## SiHMe3 adsorbed on chlorinated monoclinic HfO2(-111), with 2.3 terminal Cl and 6.9 bridging Cl per nm², molecular adsorption, coverage 0.76 nm⁻²
RPBE-D3//r2SCAN+rVV10 results
remark: not checked against measurements
binding energy to the surface (negative if bound): -0.42 eV

## Rh(acac)3 adsorbed on Rh(111) precovered with 2.5 CH3 per nm², 1.57 nm² cell, acac: acetylacetonate
rev-vdW-DF2 results
remark: this method missed its lab check on clean surfaces; the search may have missed a lower arrangement of the layer
ΔE$_{ads}$ (negative for stable adsorption): -2.20 eV
ΔE$_{ads}$ relative to the clean surface (positive = weaker adsorption): 0.24 eV

## BCl$_{3}$ on Ge(100)-(2×1) with each dimer atom capped by a single Cl, molecular adsorption, coverage 0.78 nm⁻²
ωB97M-V//r2SCAN+rVV10 results
remark: not checked against measurements
binding energy to the surface (negative if bound): -0.28 eV

## freestanding monolayer h-BN with adsorbed CF$_{4}$, molecular adsorption, coverage 0.74 nm⁻²
HSE06-D3//r2SCAN+rVV10 results
remark: not checked against measurements
binding energy to the surface (negative if bound): -0.13 eV

## CF$_{3}$COOH on H-covered Co(0001) (θ_H = 1 ML, fcc hollows), molecular adsorption, coverage 1.19 nm⁻²
r2SCAN+rVV10 results
remark: not checked against measurements; at best metastable, as a reacted form is lower in r2SCAN+rVV10
binding energy to the surface (negative if bound): -0.39 eV

## HNMe2 adsorbed on Si(100)-(2×1), with one OH and one H on each dimer, and every OH on the same side of the row, molecular adsorption, coverage 0.85 nm⁻²
r2SCAN+rVV10 results
remark: not checked against measurements
binding energy to the surface (negative if bound): -0.84 eV

## atomic O adsorbed on bare GaAs(110), coverage 0.74 per nm²
rev-vdW-DF2//r2SCAN+rVV10 results
remark: the same calculation in r2SCAN+rVV10 missed its lab check; a bond of the surface opens
binding energy to the surface (negative if bound): -4.62 eV
adsorption energy E$_{ads}$, with ½ E(O$_{2}$) as the adsorbate reference: -1.54 eV

## HCN on Si-terminated C54-TiSi$_{2}$(111)
rev-vdW-DF2 results
remark: this method missed its lab check
ΔE$_{ads}$ (negative for stable adsorption): -1.69 eV
ΔE$_{form}$ with CH$_{4}$, NH$_{3}$ and H$_{2}$ gases as the energy reference: 1.52 eV

## ScCp2Cl adsorbed on Sc/Si-terminated ScSi(010) (axes c < a < b)
optB88-vdW//rev-vdW-DF2 results
remark: the same calculation in rev-vdW-DF2 missed its lab check
ΔE$_{ads}$ (negative for stable adsorption): -2.58 eV
formation energy relative to Sc(s), CH$_{4}$(g), HCl(g) and H$_{2}$(g): 4.89 eV

## Mo(C$_{6}$H$_{6}$)$_{2}$ adsorbate on the Si termination of hexagonal MoSi$_{2}$(10$\bar{1}$1)
RPBE//rev-vdW-DF2 results
remark: the same calculation in rev-vdW-DF2 missed its lab check
ΔE$_{ads}$ (negative for stable adsorption): -0.24 eV
ΔE$_{f}$ (vs. Mo(s), CH$_{4}$(g), H$_{2}$(g)): 15.61 eV

## SOCl2 adsorbed on β-Si3N4(0001) with 6.0 NH2 and 6.0 NH per nm², coverage 0.67 per nm², intact
r2SCAN+rVV10 results
remark: not checked against measurements
binding energy to the surface (negative if bound): -0.82 eV

## pyrrole adsorbed on a free monolayer of MoS2, molecular adsorption, coverage 0.72 nm⁻²
ωB97M-V//r2SCAN+rVV10 results
remark: not checked against measurements
binding energy to the surface (negative if bound): -0.55 eV